{"formula": "Ga₂In₄AsP₃Sb₂", "sg": "P1", "xc": "r2SCAN+D3(BJ)", "hole conductivity effective mass (directional harmonic mean) [m0]": 0.084, "formation energy referenced to the Cm phases of In₂GaAs₂Sb and In₂GaP₂Sb [meV per atom]": -1.775}
{"formula": "TiZrMg₂O₆", "sg": "C2/m", "xc": "DFT (PBEsol)", "hole conductivity effective mass (directional harmonic mean) [m0]": 1.051, "shear modulus (VRH average) [GPa]": 91.43, "VRH Young's modulus [GPa]": 236.7, "ν (Hill average)": 0.294, "speed of sound (longitudinal, polycrystalline) [km/s]": 8.524}
{"formula": "Ti₂Ba₃O₇", "sg": "I4/mmm", "xc": "DFT (r2SCAN)", "remark": "doubtful: two programs disagree under PBEsol", "hole conductivity effective mass (directional harmonic mean) [m0]": 5.256}
{"formula": "HgCuNaSiSSe₃", "sg": "P1", "xc": "hybrid DFT (HSE06)", "remark": "doubtful", "hole conductivity effective mass (directional harmonic mean) [m0]": 1.116}
{"formula": "Au₂Rb₃Cs₃Br₄", "sg": "C2/m", "xc": "TASK", "remark": "doubtful", "hole conductivity effective mass (directional harmonic mean) [m0]": 2.354}
{"formula": "PbMgLi₂Se₄", "sg": "I4̄", "xc": "HLE17", "hole conductivity effective mass (directional harmonic mean) [m0]": 0.850}
{"formula": "TiPbSc₂O₆", "sg": "R3", "xc": "DFT (PBEsol)", "hole conductivity effective mass (directional harmonic mean) [m0]": 6.066, "shear modulus (VRH average) [GPa]": 61.10, "VRH Young's modulus [GPa]": 162.4, "elastic stiffness constant C11 [GPa]": 269.8, "elastic stiffness constant C12 [GPa]": 136.7}
{"formula": "As3PTe6", "sg": "Cm", "xc": "mBEEF", "remark": "doubtful", "hole conductivity effective mass (directional harmonic mean) [m0]": 0.169}
{"formula": "SbGaSSe₂", "sg": "R3m", "xc": "OFR2", "remark": "doubtful", "hole conductivity effective mass (directional harmonic mean) [m0]": 0.985}
{"formula": "Cd₂Mg₂CsAs₃", "sg": "Pmmm", "xc": "PBEsol+D3(BJ)", "hole conductivity effective mass (directional harmonic mean) [m0]": 0.151}
{"formula": "La₂SrBaSe₆", "sg": "Cm", "xc": "DFT (r2SCAN)", "remark": "doubtful", "hole conductivity effective mass (directional harmonic mean) [m0]": 1.189}
{"formula": "AlB₂PAs₂", "sg": "Imm2", "xc": "DFT (PBEsol)", "hole conductivity effective mass (directional harmonic mean) [m0]": 0.258, "shear modulus (VRH average) [GPa]": 82.62, "VRH Young's modulus [GPa]": 200.5, "ν (Hill average)": 0.213, "HV (empirical estimate) [GPa]": 12.48}